Simulation summary

compound, symmetry, system, theory, remark, result
cadmium(II) telluride, "F4̄3m, no. 216", "interstitial Cu at the Cd core of the Frank partial of interstitial type, Burgers vector 1/3⟨111⟩, line along ⟨110⟩, fault plane (111), lowest core structure found, one defect per 18.5 Å of line", HSE06 on r²SCAN geometries, "the same calculation in r2SCAN missed its lab check in Si; includes the potential of a charged line, which depends on the cell", "binding energy to the dislocation (positive if they attract, charge +1) 0.58 eV"
a-Al₂O₃ on a-SiO₂, -, Si atom (bonded to 4 O at 1.58 to 1.65 Å; 3.1 Å from the defect's centre; 6.1 Å into the amorphous SiO2 from the other interface) at an O vacancy (charge +2; 4.8 Å into the amorphous SiO2 from the interface) in a stack, r²SCAN ΔSCF on HSE06 geometries, atoms' shifts narrowly missed their lab check; one small model of the interface; atoms move off their sites; the frozen core made Si's shifts 12% too large in test molecules, core-level Si 2p binding-energy shift (relative to the same atom without the defect) 1.04 eV
gaseous acetic acid (AcOH), -, "C atom (bonded to 3 H and C), isolated molecule", CCSD(T) with a fixed core hole on r²SCAN+rVV10 geometries, -, core-level C 1s binding-energy shift (relative to C bonded to 4 H in gaseous CH4) 0.72 eV
gaseous HfF3Cl, -, name: chlorotrifluorohafnium, binary-encounter-Bethe (BEB) theory on G0W0 levels//ωB97X-D3(BJ), not checked against measurements, total electron-impact ionization cross section at 200 eV 8.77 Å²; total electron-impact ionization cross section at 500 eV 5.56 Å²; total electron-impact ionization cross section at 1000 eV 3.48 Å²
reaction AlH3(N(CH3)3)* → AlH3* + N(CH3)3* on Al-terminated RuAl(100) precovered with 5.6 Cl per nm², -, 1.07 nm² cell, harmonic transition-state theory on r²SCAN+rVV10//rev-vdW-DF2, "the same calculation in rev-vdW-DF2 missed its lab check on clean surfaces' barriers; the search may have missed a lower arrangement of the layer; no saddle, and the path may rise further; may be too fast, as any rise to the separated fragments isn't counted", "log10 of the forward rate constant in s⁻¹ (200 °C) -0.7; log10 of the forward rate constant in s⁻¹ (300 °C) 1.9; log10 of the forward rate constant in s⁻¹ (400 °C) 3.8; log10 of the reaction probability per collision from the gas (300 °C, if the layer doesn't block it) 0.0"
Hf₀.₅Zr₀.₅O₂ (Pca2₁), -, "(011) film at +1% biaxial strain, one quasi-random Hf16Zr16O64 cell, uniform polarization reversal with oxygen crossing the cation planes, through Pbcm", PBEsol, the same calculation in r2SCAN+rVV10 missed its lab check; real films switch at far lower fields, intrinsic coercive field from the path's steepest slope (forward) 15.9 MV/cm; intrinsic coercive field from the path's steepest slope (backward) 16.0 MV/cm
MoSi2, I4/mmm, "Pd migration by the vacancy mechanism, on Mo's site, paired with a vacancy of Mo, rich limits set by the pure elements or spontaneous vacancies, ignoring other compounds", PBEsol on r²SCAN geometries, the same calculation in r2SCAN missed its lab check; may not be converged with the cell's size; an upper bound; diffusion in real samples may be far faster, activation energy of diffusion with equilibrium vacancies (Mo-rich) 9.76 eV; activation energy of diffusion with equilibrium vacancies (Si-rich) 7.96 eV
gas-phase ligand exchange Cu(dmap)2 + SiH2I2 → Cu(dmap)I + SiH2IOCH(CH2N(CH3)2)(CH3), -, dmap: 1-dimethylamino-2-propoxide, transition-state theory with Eckart tunneling on r²SCAN-D4//ωB97X-D3(BJ), "not checked against measurements; part of the path wasn't followed, so the barrier may be higher; overstated, as the saddle lies below the reactants", "log10 of the rate constant in cm³ molecule⁻¹ s⁻¹ (100 °C, high-pressure limit) -10.1; log10 of the rate constant in cm³ molecule⁻¹ s⁻¹ (200 °C, high-pressure limit) -11.3; log10 of the rate constant in cm³ molecule⁻¹ s⁻¹ (300 °C, high-pressure limit) -12.2; log10 of the rate constant in cm³ molecule⁻¹ s⁻¹ (400 °C, high-pressure limit) -12.8"
non-crystalline In-Zn oxide of metal composition In:Zn = 1:3, -, "Zn atom (with a share of the trapped electrons; neighbours O at 1.95, 2.02 and 2.12 Å; nearest metal Zn at 2.48 Å; 1.62 Å from the defect) at an O vacancy (charge 0; the missing O was bonded to 4 Zn; nearest metals Zn at 1.6 Å, Zn at 1.8 Å, Zn at 1.9 Å, Zn at 2.1 Å and Zn at 3.5 Å)", r²SCAN, a learned potential made the glass, gain of s electrons in the atom's sphere (relative to the same atom without the defect) 0.06
reaction Hf(cyclo[CCHCHCHCH])(N(CH3)2)3* → Hf(N(CH3)2)3* + cyclo[CCHCHCHCH]* on Hf/N-terminated HfN(100), -, -, harmonic transition-state theory on rev-vdW-DF2, "this method missed its lab check on barriers; an adsorbate's ring lies on the surface, and has nearly left its metal; no saddle was found on the path", log10 of the forward rate constant in s⁻¹ (200 °C) 6.6; log10 of the forward rate constant in s⁻¹ (300 °C) 7.9; log10 of the forward rate constant in s⁻¹ (400 °C) 8.8
amorphous In-Ga oxide (In:Ga = 3:1), -, "Ga atom (bonded to 4 O; 3.91 Å from the defect) at an O vacancy with one H 2.6 Å away (charge -1; as H on metal; the missing O was bonded to 3 In; the metals nearest to the vacant site are In at 1.6 Å, In at 2.2 Å, In at 2.5 Å, In at 2.8 Å and Ga at 3.0 Å)", r²SCAN, "such values missed their lab check; a learned potential made the glass; it may ionize in a larger cell; metals trap two of the electrons, and in HSE06 such forms are almost never as stable as charge +1", quadrupole coupling C_Q of ⁷¹Ga 10.5 MHz; field-gradient asymmetry η 0.82
amorphous InGaZnO_x (In/Ga/Zn molar ratio 4/2/3), -, "O atom (bonded to 3 In and 1 Zn; 3.97 Å from the defect) at interstitial H (charge -1; as a hydroxyl; nearest metals Zn at 2.4 Å, In at 2.7 Å, In at 2.8 Å, In at 2.8 Å and Ga at 3.4 Å)", HSE06 on r²SCAN geometries, "such values missed their lab check; a learned potential made the glass; it may ionize in a larger cell; metals trap two of the electrons, and in HSE06 such forms are almost never as stable as charge +1; includes a lasting rearrangement of the glass; the sign means little, as η is near 1", quadrupole coupling C_Q of ¹⁷O -1.92 MHz
amorphous HfO₂ film on a monolayer of WSe₂, -, O atom (bonded to 3 Hf at 2.14 to 2.23 Å; 5.1 Å from the defect's centre; 2.8 Å into the amorphous HfO2 from the interface) at interstitial H (charge -1; 1.2 Å into the amorphous HfO2 from the interface) in a stack, PBEsol ΔSCF on HSE06+D3(BJ) geometries, atoms' shifts narrowly missed their lab check; one small model of the interface, core-level O 1s binding-energy shift (relative to the same atom without the defect) -0.22 eV; initial-state part of the O 1s shift (relative to the same atom without the defect) -0.24 eV; final-state (screening) part of the O 1s shift (relative to the same atom without the defect) 0.02 eV
α-Ga₂O₃ (R-3c) with a 6.25% In fraction on the Ga sublattice (2.6×10²¹ cm⁻³), -, "periodic array of neutral dopants, at the undoped r2SCAN lattice, no spin-orbit coupling", LAK on r²SCAN geometries, not checked against measurements, "band velocity relative to the undoped band's (corrected for the array's band folding, conduction band, at the level that one electron per dopant would reach) 1; spectral weight kept by the unfolded band (conduction band, at the level that one electron per dopant would reach) 98 %; share of the band on In (conduction band, at the level that one electron per dopant would reach) 5.8 %; share of the band on the replaced atom before doping (conduction band, at the level that one electron per dopant would reach) 3.3 %"
bare GaAs(110), -, "etch step *GaCl + Cl2(g) → *GaCl-Cl + Cl (on 1 As), where Cl is shared with Ga (Cl2 splitting its Cl-Cl bond; once the site has reacted with 1 Cl2), 1.35 nm² cell", r²SCAN+rVV10, not checked against measurements, adsorption energy before reaction (negative if bound) -0.64 eV; reaction energy (from the separated reactants to the product) -2.28 eV
nickel monoaluminide, "Pm3̄m, no. 221", "vacancy-mediated vanadium diffusion, on Ni's site, paired with a vacancy of Ni", PBEsol on r²SCAN geometries, not checked against measurements, solute-vacancy binding energy (positive if they attract) 0.12 eV
vitreous LaAlO₃, -, "reaction La-O + CH3OH → La-OCH3 + H-O of one molecule with one La-O bond, lowest found in a search over such bonds", rev-vdW-DF2 on r²SCAN+rVV10 geometries, the same calculation in r2SCAN+rVV10 missed its lab check on reaction energies; a learned potential made the glass; the search is unsure in glasses with a metal; the attacked bond doesn't fully break, "reaction energy (from the free gas and the empty glass, negative if favourable) -1.01 eV"
uncovered Al(111) surface, -, "reaction Et* → CH2=CH2* + H* (ligand's decomposition on a metal; following C2H6 → Et* + H), 1.10 nm² cell", RPBE//r²SCAN+rVV10, not checked against measurements, "reaction energy 1.13 eV; reaction energy (to the product, at the best site found) 1.21 eV"
monoclinic hafnium(IV) oxide, -, "substitutional strontium on the hafnium site adjacent to the oxygen vacancy, charge +1, spin 1/2, on the O site with 3 Hf at a mean 2.08 Å, about C1 symmetry, nucleus: Hf with 7 O at 2.04 to 2.26 Å, 2.21 Å from the atom with the most spin", r²SCAN on HSE06 geometries, this charge is never the stable one; the isotropic part lacks core polarization, isotropic ¹⁷⁷Hf hyperfine coupling a -12.9 MHz; axial ¹⁷⁷Hf hyperfine coupling b (A∥ = a + 2b) 0.36 MHz
nitrogen diffusion in the Mo lattice, -, -, PBEsol, the same calculation in r2SCAN missed its lab check, activation energy including any defect formation 0.79 eV
hydroxylated (0001) face of La₂O₃ in the hexagonal phase with an areal density of 10.0 OH per nm², -, "band of the O-H stretch of OH bonded to Hf and La (one mode per cell) at the reacting site after the step O-HfCl3* + H2O → O-HfCl2(OH)* + HCl (earlier: HfCl4 binds at O-H and loses Cl as HCl), 1.2 nm² cell", r²SCAN+rVV10, one of several forms of this termination; the product may have lower forms, mean length of the stretching bonds 0.961 Å; Cartesian force constant between the bond's two atoms (along the bond) 50.1 eV/Å²
"Ge-doped InSb (F-43m, 2.3×10²⁰ cm⁻³, 1.56% of Sb sites substituted)", -, "periodic array of neutral dopants, at the undoped r2SCAN+rVV10 lattice, no spin-orbit coupling", LAK on r²SCAN geometries, not checked against measurements, number of free holes per dopant 1
the aqueous cleavage of the W-O bond of WO2(OH)-OWO2OH (a cluster model of WO3) by water, -, "1 further explicit water, in pure water, hydrolysis", ωB97M-V/C-PCM//B3LYP-D4, "this method missed its lab check; the change with temperature is unreliable; the metal has fewer neighbors than in many solids, so may react far more easily than its film; the metal may hold too few waters; ωB97M-V's barriers on metals are below measured ones; forms with a further bridge, which can be much lower, were left out", "log10 of the Eyring rate per bond in s⁻¹ (80 °C, in pure water) 6.4; log10 of the Eyring rate per bond in s⁻¹ (160 °C, in pure water) 7.6"
the reaction Ir(EtCp)(cod)* → Ir(cyclo[CCH2CH2CHCHCH2CH2CH])(EtCp)* + H* on Ir(211) precovered with 7.7 NH per nm², -, "1.82 nm² cell, cod: 1,5-cyclooctadiene", rev-vdW-DF2, -, C-H distance in the transition state (breaking bond) 1.50 Å; magnitude of the transition state's imaginary frequency (rigid slab) 907 cm-1; net Bader charge on the adsorbate in the transition state -0.02 e; zero-point correction to the forward barrier -0.20 eV
amorphous InGaZnO_x (In/Ga/Zn molar ratio 3/1/1), -, "O atom (bonded to 3 In and 1 Ga; 3.96 Å from the defect) at an O vacancy holding one H (charge -1; as H on metal; the missing O was bonded to 2 In and 2 Zn; nearest metals Zn at 1.9 Å, In at 2.2 Å, In at 2.3 Å, Zn at 2.3 Å and Zn at 3.0 Å)", LAK on r²SCAN geometries, "such values missed their lab check; a learned potential made the glass; it may ionize in a larger cell; metals trap two of the electrons, and in HSE06 such forms are almost never as stable as charge +1", quadrupole coupling C_Q of ¹⁷O 3.06 MHz
zinc-blende SiGe, "F4̄3m, no. 216", "zinc interstitial, an ordered alloy, charge +1, spin 1/2, about Td symmetry, nucleus: Si with 4 Ge at 2.41 to 2.47 Å and 1 Zn at 2.50 Å, 2.5 Å from the atom with the most spin, mean of 4 alike", HSE06, the isotropic part lacks core polarization, isotropic ²⁹Si hyperfine coupling a -56.0 MHz; axial ²⁹Si hyperfine coupling b (A∥ = a + 2b) 1.08 MHz
a shorted capacitor of polar (Pca21) Hf0.5Zr0.5O2 (001) between N-ended TiN(111) electrodes, -, "10 cation planes thick, ordered alloy, rock-salt TiN strained to fit the film, abrupt single-domain model, polarization counted from cubic fluorite", r²SCAN+rVV10, not checked against measurements; an electrode reconstructed, out-of-plane zero-field polarization of the structure in the film's middle (counted from cubic fluorite) 66.7 μC/cm²; electric displacement field in the film's middle 70.1 μC/cm²; out-of-plane strain in the film's middle (relative to the bulk at the same in-plane lattice) -0.5 %
"O3 adsorbed on fluorinated bixbyite Y2O3(111), with 9.3 F per nm²", -, "coverage 0.52 per nm², intact", r²SCAN+rVV10, "the gap nearly closes, so it's sensitive to the cell and method; one of several forms of this termination", net Bader charge on the adsorbate -0.45 e; vacuum level shift on adsorption 0.51 eV; magnitude of the adsorbate's Hirshfeld spin moment 0.51 μB
wurtzite BeO, P63mc, Rh on Be's site, r²SCAN, -, Bader charge of the Rh atom (defect charge -3) -0.82 e
bare Rh(111), -, "ordered monolayer of the phosphonic acid C8H19O3P (R-PO(OH)2 → RPO3H* + ½ H2, R = octyl), 3.22 molecules per nm², 1 per cell", rev-vdW-DF2, this kind of calculation missed its lab check, "monolayer thickness (from the uncoated surface's top atom to the molecules', not counting H) 9.2 Å"
bixbyite In₂O₃ exposing an adsorbate-free (111) plane, -, "surface In atom (bonded to 5 O, and to N of the adsorbate; 1.0 Å below the adsorbate-free surface's top heavy atom; one of 2 alike) beside intact adsorbed Hf(NMe2)4, coverage 0.56 per nm²", r²SCAN ΔSCF on r²SCAN+rVV10 geometries, "its lab check passed, but had no case like this", core-level In 3d5/2 binding-energy shift (relative to the substrate's own line) 0.07 eV; initial-state part of the In 3d5/2 shift (relative to the substrate's own line) 0.07 eV; final-state (screening) part of the In 3d5/2 shift (relative to the substrate's own line) 0.00 eV
SiO2 on the polar faces of GaN, -, "Ga atom (bonded to 2 N at 1.87 to 1.91 Å, 1 O at 1.93 Å and 1 F at 2.08 Å; bonded to the added F; 0.7 Å into the GaN from the interface at the Ga face (0001) of GaN) at an N vacancy with added F (charge +2; 1.4 Å into the GaN from the interface at the Ga face (0001) of GaN) in a stack", PBEsol ΔSCF on HSE06 geometries, atoms' shifts narrowly missed their lab check; one small model of the interface; a final state kept from drawing electrons into an empty level, core-level Ga 2p binding-energy shift (relative to the mean line inside the GaN without the defect) 2.01 eV; initial-state part of the Ga 2p shift (relative to the mean line inside the GaN without the defect) 1.71 eV; final-state (screening) part of the Ga 2p shift (relative to the mean line inside the GaN without the defect) 0.30 eV